Simulation summary

Compound; Space group; System; Theory; Result
Bi12SnO20; I23, No. 197; [111] axis strained uniaxially by -2.4%; DFT-r2SCAN; min. optical phonon freq. at Γ (imag. as negative) 45.65 cm-1
CsBrF2; Pnnm, No. 58; +1.5% biaxial strain parallel to (010); DFT-r2SCAN; "min. optical phonon freq. at Γ (imag. as negative) 25.87 cm-1; orientationally averaged electronic relative permittivity ε_r,∞ 2.248; n_∞ (orientational average) 1.499"